Simulation summary

According to PBE0-D3(BJ)//ωB97X-D3(BJ), gaseous Rh(N(CH3)2)F5 (remark: spin-contaminated) has an energy of the quartet relative to the doublet of 21.8 kJ/mol.